Simulation summary

When Mo(CO)6 adsorbed on a full inhibitor layer of octylphosphonic acid (bound by OctPO3H2 → PC8H18O3* + ½ H2; 5.0 per nm²), less one molecule per cell, on clean (100) surface of TiN (lateral cell area 1.78 nm², under 10 Pa of gas) is calculated with transition-state theory on optB88-vdW//r2SCAN+rVV10 (remark: not checked against measurements; with estimated vibrations), the log10 of the equilibrium fractional coverage by the intact molecule, ignoring reactions (250 °C) is -6.7.